HgZnGe2Bi4 [I-4, no. 82] was studied in r2SCAN, where its wavenumber of the lowest-lying optical phonon at the Brillouin zone centre (negative if imaginary) equals 12.87 cm^-1. Cd2Cl3Br [Pmm2, no. 25] was studied in rVV10 (remark: without LO-TO splitting), where its ω_max(Γ) equals 231 cm^-1.